* Co-Ag-Cu compound Co3AgCu4 (space group Cm, #8), +2.25% shear deformation between [100] and [010]: DFT-PBEsol electronic DOS in a window of about ±0.2 eV centered on the Fermi energy 0.872 states/eV per atom, spin polarization ratio near the Fermi energy -58.07 %, maximum site-projected spin moment 1.654 μ_B, energy relative to the unstrained structure 0.838 meV/atom, shear stress 1.007 GPa
* CsZn4Bi2As (space group P4/mmm): DFT (LDA) (remark: doubtful: the cell is unstable against strain in DFT) c11 28.31 GPa, c12 58.53 GPa, c13 27.27 GPa, c33 32.09 GPa, c44 13.54 GPa
* calcium copper phosphide CaCu4P2 (space group R-3m, #166): vdW-DF3-opt2 heat of formation -0.43 eV per atom
* post-aragonite CaCO3, under 4 GPa: DFT (LDA) (remark: doubtful) electron band mass 1.82 m_0